Crystal	Case	Functional	Remark	Result
free-standing ZrO2 slab (parent phase: monoclinic P21/c, orientation: (100), cation layers: 6)	28 Å² surface cell, 3 H2O added to each of the top and bottom faces	r²SCAN on r²SCAN+rVV10 geometries	the same calculation in r2SCAN+rVV10 missed its lab check	surface energy γ (mean of both faces, relative to the crystal and free H2O at 0 K) -0.43 J m-2; E_ads per H2O on the clean slab (negative if exothermic) -1.246 eV
free-standing Hf0.5Zr0.5O2 slab (parent phase: monoclinic P21/c, orientation: (011), cation layers: 10)	interleaved Hf and Zr atomic planes, adsorbate-free	one-shot HSE06 on r²SCAN+rVV10 orbitals and geometries	not checked against measurements	surface energy γ (mean of both faces) 1.55 J m-2; total energy relative to the bulk m-phase (P21/c) 363.2 meV per cation
free-standing HfO2 slab (parent phase: monoclinic P21/c, orientation: (100), cation layers: 6)	27 Å² surface cell, 2 HF added to each of the top and bottom faces	PBEsol on r²SCAN+rVV10 geometries	not checked against measurements	surface energy γ (mean of both faces, relative to the crystal and free HF at 0 K) -0.75 J m-2; relative energy ΔE taking the bulk m-phase (P21/c) and isolated HF at 0 K as zero -212.9 meV per cation; E_ads per HF on the clean slab (negative if exothermic) -2.180 eV